First-principles data

- Ni2AuInSb (P3m1): LDA mean density of states in a window of roughly ±0.4 eV centred on EF 0.454 states/eV per atom